Computed values

CaMn2Bi2 (space group #164) | PBEsol | computed ε(lowest unoccupied) − ε(highest occupied) 0.000 eV
In5AlP5Sb (space group #156) | B3PW91 | computed largest spacing between adjacent energy levels near the Fermi level 0.347 eV | computed ε(lowest unoccupied) − ε(highest occupied) 0.347 eV